Computed values

According to LAK, 6H-AlCaSi (P6_3/mmc) (r2SCAN-relaxed structure) has a mean Fermi velocity vF of 6.17 ×10⁵ m/s. At the r2SCAN level, Rh3LaSi2 (P6/mmm) (r2SCAN-relaxed structure) shows a mean Fermi velocity vF of 8.26 ×10⁵ m/s. According to PBEsol, Sn4RuMg (I4/mcm) (r2SCAN-relaxed structure) has a mean Fermi velocity vF of 5.27 ×10⁵ m/s. According to r2SCAN, Al2CoY (Cmcm) (r2SCAN-relaxed structure, a < c < b) has a mean Fermi velocity vF of 3.71 ×10⁵ m/s. At the HSE06 level, BaNi2P4 (Immm) (r2SCAN structure, axes a < b < c) shows a mean Fermi velocity vF of 6.75 ×10⁵ m/s. At the r2SCAN level, B2 IrLu (r2SCAN-relaxed structure) shows a mean Fermi velocity vF of 6.46 ×10⁵ m/s. At the r2SCAN level, Bi2Pd2Sr (P4/nmm) (r2SCAN-relaxed structure) (remark: without dispersion, so weakly bound layers or chains may lie too far apart) shows a mean Fermi velocity vF of 6.11 ×10⁵ m/s. According to r2SCAN, ZrRhGe (Pnma) (r2SCAN structure, axes b < a < c) has a mean Fermi velocity vF of 3.24 ×10⁵ m/s. According to r2SCAN with spin–orbit coupling, Al2Ru3La5 (I2_13) (r2SCAN-relaxed structure) has a mean Fermi velocity vF of 2.53 ×10⁵ m/s. According to r2SCAN with spin–orbit coupling, Ru4SrSb12 (Im-3) (r2SCAN-relaxed structure) has a mean Fermi velocity vF of 2.63 ×10⁵ m/s. At the LAK level, fluorite-type LuH2 (r2SCAN-relaxed structure) shows a mean Fermi velocity vF of 8.17 ×10⁵ m/s. At the LAK level, HfAs2 (Pnma) (structure optimized with r2SCAN, axes chosen so that c > a > b) shows a mean Fermi velocity vF of 4.94 ×10⁵ m/s. At the LAK level, Ga4YLi (P-6m2) (r2SCAN-relaxed structure) shows a mean Fermi velocity vF of 6.23 ×10⁵ m/s. At the r2SCAN with spin–orbit coupling level, L21 Zn2AuCu (r2SCAN-relaxed structure) (remark: the lattice has imaginary phonons at 295 K in one or more functionals) shows a mean Fermi velocity vF of 14.0 ×10⁵ m/s. According to HSE06, In2NiY (Cmcm) (r2SCAN-relaxed structure, a < c < b) has a mean Fermi velocity vF of 6.32 ×10⁵ m/s. According to r2SCAN with spin–orbit coupling, Lu3Cu3Ga8 (Immm) (r2SCAN structure, axes a < b < c) has a mean Fermi velocity vF of 5.31 ×10⁵ m/s. At the r2SCAN with spin–orbit coupling level, Hf6NiSb2 (P-62m) (r2SCAN structure) shows a mean Fermi velocity vF of 4.08 ×10⁵ m/s. According to HSE06, Heusler SnPd2Sc (r2SCAN-relaxed structure) has a mean Fermi velocity vF of 7.11 ×10⁵ m/s. At the LAK level, Tl2Au (I4/mcm) (r2SCAN-relaxed structure) shows a mean Fermi velocity vF of 9.35 ×10⁵ m/s. According to LAK, Cu2MgLa (P6_3/mmc) (r2SCAN-relaxed structure) has a mean Fermi velocity vF of 5.11 ×10⁵ m/s. According to LAK, Li2CdSn (Fm-3m) (r2SCAN structure) (remark: the lattice has imaginary phonons at 295 K in one or more functionals) has a mean Fermi velocity vF of 10.8 ×10⁵ m/s. According to HSE06, Au2Sr (Imma) (structure optimized with r2SCAN, axes chosen so that c > b > a) has a mean Fermi velocity vF of 9.83 ×10⁵ m/s. At the HSE06 level, BiNi2Y5 (I4/mcm) (r2SCAN-relaxed structure) shows a mean Fermi velocity vF of 2.54 ×10⁵ m/s. According to r2SCAN with spin–orbit coupling, BaSi2 (P6/mmm) (r2SCAN-relaxed structure) (remark: the lattice has imaginary phonons at 295 K in one or more functionals) has a mean Fermi velocity vF of 7.02 ×10⁵ m/s. According to LAK, C36 Cr2Ti (P6_3/mmc) (r2SCAN-relaxed structure) has a mean Fermi velocity vF of 3.75 ×10⁵ m/s. At the PBEsol level, Mg3Au (P63/mmc) (r2SCAN structure) shows a mean Fermi velocity vF of 9.64 ×10⁵ m/s. According to HSE06, Mg4Ir7As6 (Im-3m) (r2SCAN structure) has a mean Fermi velocity vF of 4.43 ×10⁵ m/s. At the HSE06 level, 1T-IrTe2 (r2SCAN-relaxed structure) (remark: without dispersion, so weakly bound layers or chains may lie too far apart) shows a mean Fermi velocity vF of 7.45 ×10⁵ m/s. According to r2SCAN, Hf4CuP (P4/mcc) (r2SCAN structure) has a mean Fermi velocity vF of 3.42 ×10⁵ m/s. At the PBEsol level, LuRu3B2 (P6/mmm) (r2SCAN structure) shows a mean Fermi velocity vF of 4.58 ×10⁵ m/s. According to r2SCAN with spin–orbit coupling, YAg2In (Fm-3m) (r2SCAN structure) has a mean Fermi velocity vF of 7.95 ×10⁵ m/s. At the PBEsol level, Ca2Hg (Pnma) (r2SCAN structure, axes b < a < c) shows a mean Fermi velocity vF of 3.41 ×10⁵ m/s.